DFT results

According to r²SCAN, LaMg9Pt2 [I41/amd] has a PDOS(E_F) of lanthanum 5d orbitals per eV per atom of La of 1.56, a PDOS(E_F) of lanthanum 4f orbitals per eV per atom of La of 0.15 and a PDOS(E_F) of platinum 5d orbitals per eV per atom of Pt of 0.23.
According to r²SCAN, Ga6 Rh5 Zn1 [Immm, #71] has a PDOS(E_F) of rhodium 4d orbitals per eV per atom of Rh of 0.31, a PDOS(E_F) of zinc 3d orbitals per eV per atom of Zn of 0.010, a PDOS(E_F) of gallium 4s orbitals per eV per atom of Ga of 0.047 and a PDOS(E_F) of gallium 4p orbitals per eV per atom of Ga of 0.16.